First-principles data

| crystal | space group | system | theory | remark | result |
|---|---|---|---|---|---|
| sphalerite-type cadmium telluride | - | cobalt on the cadmium site (CoCd), atoms exchanged with reservoirs of the pure elements | rev-vdW-DF2 with HSE06 band edges | not checked against measurements | ΔHf (EF = E_VBM + Eg/2) 1.55 eV; lowest-formation-energy charge state at midgap 0.00 e |
| 1T-HfS2 | P-3m1 | Er on Hf's site, with the pure elements as reservoirs | r2SCAN+rVV10 with HSE06 band edges | the guest's 4f shell is frozen; not checked against measurements | ΔHf (EF = E_VBM + Eg/2) -0.07 eV; lowest-formation-energy charge state at midgap -1 e |
| trigonal lithium niobate | - | erbium on the lithium site (ErLi), atoms exchanged with reservoirs of the pure elements | DFT-HSE06 | the guest's 4f shell is frozen; not checked against measurements | ΔHf (EF = E_VBM + Eg/2) -4.65 eV; lowest-formation-energy charge state at midgap 2 e; formation energy at the VBM for charge state +2 -9.78 eV; formation energy at the VBM for charge state +1 -5.28 eV |
| rock-salt PbSe | Fm-3m | Ag on Pb's site, with the pure elements as reservoirs | r2SCAN+rVV10 with HSE06 band edges | not checked against measurements | ΔHf (EF = E_VBM + Eg/2) 1.16 eV; lowest-formation-energy charge state at midgap -1 e |
| Si2CN4 | Aea2 | Pb on C's site, with the pure elements as reservoirs | DFT-HSE06 | not checked against measurements | ΔHf (EF = E_VBM + Eg/2) 5.37 eV; lowest-formation-energy charge state at midgap -1 e; formation energy at the VBM for charge state +1 4.52 eV; formation energy at the VBM for charge state 0 5.63 eV; formation energy at the VBM for charge state -1 8.27 eV; formation energy at the VBM for charge state -2 11.49 eV |
| alpha-niobium dioxide | - | hydrogen interstitial (H_i), atoms exchanged with reservoirs of the pure elements | rev-vdW-DF2 with HSE06 band edges | a lower state may be missing; not checked against measurements | ΔHf (EF = E_VBM + Eg/2) 0.52 eV; lowest-formation-energy charge state at midgap 1 e |
| Ge4SeS3 | No. 2 | rhenium on the germanium site (ReGe), ordered alloy, Wyckoff site 2i with 2 S and 1 Se neighbors at an average distance of 2.48 Å, chemical potentials of the pure elements | DFT-HSE06 | a hybrid suits this metal reservoir poorly; not checked against measurements | ΔHf (EF = E_VBM + Eg/2) 1.42 eV; lowest-formation-energy charge state at midgap -1 e; formation energy at the VBM for charge state +1 1.19 eV; formation energy at the VBM for charge state 0 1.53 eV; formation energy at the VBM for charge state -1 2.24 eV |
| calcium fluoride (CaF2) | No. 225 | selenium on the fluorine site (SeF), atoms exchanged with reservoirs of the pure elements | r2SCAN with HSE06 band edges | not checked against measurements | ΔHf (EF = E_VBM + Eg/2) 8.29 eV; lowest-formation-energy charge state at midgap 0.00 e |
| rhombohedral barium titanate | No. 160 | tungsten interstitial (W_i), atoms exchanged with reservoirs of the pure elements | r2SCAN with HSE06 band edges | a lower state may be missing; an unsure finite-size correction; the guest may have taken a host atom's site; not checked against measurements | ΔHf (EF = E_VBM + Eg/2) 1.42 eV; lowest-formation-energy charge state at midgap 6 e |
| Zn4SeS3 | No. 215 | nickel interstitial (Ni_i), ordered compound, μi set to the pure elements | r2SCAN with HSE06 band edges | a lower state may be missing; not checked against measurements | ΔHf (EF = E_VBM + Eg/2) 2.01 eV; lowest-formation-energy charge state at midgap 1 e |
| Al4Sb3As | No. 215 | boron on the arsenic site (BAs), ordered compound, μi set to the pure elements | DFT-HSE06 | not checked against measurements | ΔHf (EF = E_VBM + Eg/2) 3.04 eV; lowest-formation-energy charge state at midgap -2 e; formation energy at the VBM for charge state -1 4.00 eV; formation energy at the VBM for charge state -2 4.46 eV |
| InAlP2 | No. 115 | zinc interstitial (Zn_i), atoms exchanged with reservoirs of the pure elements | rev-vdW-DF2 with HSE06 band edges | a lower state may be missing; not checked against measurements | ΔHf (EF = E_VBM + Eg/2) 2.02 eV; lowest-formation-energy charge state at midgap 2 e |